Computed values

| compound | symmetry | functional | average distance from Cd to its 12 nearest neighbors [Å] |
|---|---|---|---|
| Cd3Ag3In2 | Fmmm | DFT-r2SCAN | 3.055 |